Calculated properties

| Formula | Space group | Functional | Volume per atom [Å³/atom] |
|---|---|---|---|
| monoclinic MgZn₂CdS₂Se₂ | Pm | SCAN+rVV10 | 22.9 |